First-principles data

Formula  Symmetry  observed  Method  Shear modulus of elasticity [GPa]  Tensile modulus [GPa]
Sr3As2O6  P-1  -  r2SCAN meta-GGA  29  74
claudetite (arsenic trioxide)  P2$_1$/c  As2O3 (amorphous): shear modulus 4.5 GPa, Young's modulus 11.9 GPa  r2SCAN+rVV10  16  38
rhombohedral Hf$_2$Ta$_2$C$_3$  R$\bar{3}$m  -  r2SCAN meta-GGA  183  443
orthorhombic ThNi$_5$P$_2$  Immm  -  GGA-PBEsol  73  195